DFT results

amorphous HfO₂ surface bearing 6.7 OH groups per nm², diethylzinc adsorbed on a full inhibitor layer of (dimethylamino)trimethylsilane (bound by SiMe3(NMe2) + H* → SiC3H9* + C2H7N; 2.5 per nm²), 1.19 nm² cell by transition-state theory on optB88-vdW//r2SCAN+rVV10 (remark: not checked against measurements; one patch of a glass that a learned potential made; with estimated vibrations) → activation energy for molecular desorption from the Arrhenius equation at 250 °C 0.60 eV, 150 °C rate constant for desorption as the intact molecule, as log10(k/s⁻¹) 9.8, 250 °C rate constant for desorption as the intact molecule, as log10(k/s⁻¹) 11.2, 350 °C rate constant for desorption as the intact molecule, as log10(k/s⁻¹) 12.1